Simulation summary

r2SCAN+rVV10 gives Ni(100) with adsorbed OH and no other surface species or termination layer (molecularly adsorbed at 1.04 per nm²) a shortest adsorbate–surface O–Ni distance of 2.09 angstrom and a maximum change in O–H bond length upon adsorption of -0.007 angstrom.